Calculated properties

rubidium tetraperoxotantalate(001) slab (space group I-42m, no. 121), top layer a half-occupied layer of Rb, then 2 O, from the bulk band edges by hybrid DFT (HSE06) → ionization energy 5.59 eV
MgHgS2 (space group R3m), (10-14) surface, ending in half a plane of MgHg over S, from the bulk band edges by DFT (r2SCAN) → ionization energy 6.50 eV
Co4B6O13 (space group I-43m), (100) surface, ending in half a plane of B over 2 Co, from the bulk band edges by r2SCAN+U → ionization energy 7.45 eV
LaCuTeS(011) slab (space group P21/c, no. 14), top layer Te, then La, from the bulk band edges by hybrid DFT (HSE06) → ionization energy 4.31 eV
AgPtTeO6(001) slab (space group C2/c, no. 15), top layer a half-occupied layer of Ag, then 3 O, from the bulk band edges by DFT (r2SCAN) → ionization energy 6.42 eV
BaLa2CoS5 (space group I4/mcm), (001) surface, ending in half a plane of S over La2S, from the bulk band edges by DFT (r2SCAN) → ionization energy 5.92 eV
LaGaOSe2 (space group Pca21), (100) surface, ending in half a plane of La2Se2 over Se, from the bulk band edges by hybrid DFT (HSE06) → ionization energy 5.23 eV
thallium pyrovanadate(0001) slab (space group P-3m1, no. 164), top layer Tl, then 3 O, from the bulk band edges by DFT (r2SCAN) → ionization energy 5.25 eV
Ca4SiN4(100) slab (space group P21/c, no. 14), top layer Ca, then N, from the bulk band edges by DFT (r2SCAN) → ionization energy 2.76 eV
SrInF5 (strontium indium fluoride) (space group C2/c, no. 15), (110) face, top layer F, then F and Sr, from the bulk band edges by DFT (r2SCAN) → ionization energy 9.08 eV
PbTiO3 (space group P21/m), (100) surface, ending in Pb over O, from the bulk band edges by hybrid DFT (HSE06) → ionization energy 5.66 eV; vs experimental value: PbTiO3 (P4mm): ionisation energy = 6.9 eV (valence band maximum relative to vacuum)
Ba2SrO3 (barium strontium oxide) (space group P-3m1, no. 164), (10-10) face, top layer BaO, then SrO, from the bulk band edges by DFT (r2SCAN) → ionization energy 3.53 eV